Simulation summary

ordered V3Sn0.5Ge0.5 (space group Pm-3, cubic), point defect Va_Ge^{0}, calculated in a cell of 32 atoms
functional: GGA-PBEsol
electronic density of states near the Fermi level (within about 0.4 eV): 1.285 states/eV per atom

Fe5 Ni1 Pd3 Pt1 (space group P4mm, tetragonal), (110) surface plane, 7.5 Å thick film
functional: r2SCAN+rVV10
E_vac − EF: 4.64 eV

O1 Sc4 Zr1 (space group P-1, triclinic), point defect Zr_i^{0}, calculated in a cell of 36 atoms
functional: GGA-PBEsol
electronic density of states near the Fermi level (within about 0.4 eV): 1.069 states/eV per atom

NbWB (space group Cmcm)
functional: PBEsol+DMFT
largest persistent d-electron local moment in the paramagnet: 0.000 μB
maximum instantaneous local moment of a d shell: 1.682 μB
mass enhancement m*/m: 1.034

La2Pt6Zn (space group P-3m1), (0001) surface, 18.2 Å film
functional: BEEF-vdW
remark: doubtful
E_vac − EF: 5.02 eV

Ni1 Rh3 (space group Pmmm, orthorhombic), point defect Ni_Rh^{0} (next to 2 Ni and 10 Rh), 32-site supercell, μ_Rh at the Rh-rich limit
functional: MACE-MPA-0 (machine-learned potential)
remark: doubtful: the cells may differ in a second way, such as a distortion that only some of them made, so their differences needn't come from the stated change
E_form: 0.00 eV

Ag1 Hg1 Rb1 Se2 (space group C2/m, monoclinic), point defect Mg_Ag, 1 of 6 replaced
functional: HSE
remark: doubtful: it includes the strain energy of another functional's geometry
ΔE_sub: -1.36 eV

CuC2NH2Br (space group P-1, triclinic), 2D sheet, 1L nanosheet
functional: HSE06+D3
cleavage energy: 0.25 J/m2